Computed values

Formula; Space group; System; Functional; Remark; Midgap formation energy [eV]; Favored charge state for the Fermi level at the gap center [e]
Al8SbAs7; F-43m, No. 216; I incorporated on the Sb sublattice, an ordered alloy, with the pure elements as reservoirs; rev-vdW-DF2 with HSE06 band edges; not checked against measurements; 0.76; 2